Simulation summary

With GGA-PBEsol, we obtain for orthorhombic SbNbS<sub>4</sub> (space group Cmmm, orthorhombic) a density of states within about 0.2 eV of the Fermi level of 0.301 states/eV per atom.
With GGA-PBEsol, we obtain for monoclinic VNb<sub>2</sub>TaO<sub>10</sub> (space group Pm, monoclinic) (uniaxial [010] strain of -2%) a volume of 13.3 Å³/atom.